First-principles data

Sc4SeS2 (space group R-3m), neutral S vacancy, 28 atoms per supercell, pure elements as reference / r2SCAN / formation energy: 4.8 eV
NbTaN2 (space group P-62m), neutral N vacancy, 36 atoms per supercell, pure elements as reference / PBEsol / formation energy: 4.9 eV
Ge3Si5 (space group I-42m), neutral Si vacancy (next to 4 Si), 64-atom supercell, Ge-rich conditions / MS-PBEl (remark: doubtful: it includes the strain energy of another functional's geometry) / formation energy: 4.2 eV
MoPt9Cu2 (space group P4/mmm), neutral Mo vacancy, 48-atom cell, from the pure elements / SevenNet-0 (machine-learned potential) / formation energy: 1.9 eV